Calculated properties

Calculations on Mg2In3TiS8 [R-3m] with DFT-r2SCAN yield a shear modulus μ of 26.9 GPa, a Young's modulus E of 72.0 GPa, a Poisson ratio of 0.34, a theoretical density of 3.77 g/cm^3, a bulk modulus of 74.7 GPa and a universal anisotropic index of 1.2.